DFT results

formula  symmetry  system  method  ΔH<sub>f</sub> (E<sub>F</sub> = E<sub>VBM</sub> + E<sub>g</sub>/2) [eV]
Pb4O(BO3)(PO4)  P21/c  B vacancy, in the growth that favours it most  r2SCAN with HSE06 band edges  1.71
SiAs<sub>4</sub>Se<sub>8</sub>  No. 216  selenium-on-arsenic antisite, in the growth environment that most promotes this defect  r2SCAN+rVV10 with HSE06 band edges  0.98